Formula & Space group & Case & Functional & Result \\
\hline
In$_3$Y$_9$N$_2$ & P$\bar{3}$m1 & Cl dopant on a N site, substituted fraction x = 1/4 & HSE06 & substitution energy 1.95 eV \\
indium niobate (InNbO$_4$) & P2/c & (010)-oriented surface, 5.8 Å thick film & HSE06 & γ$_{surf}$ 0.72 J/m2 \\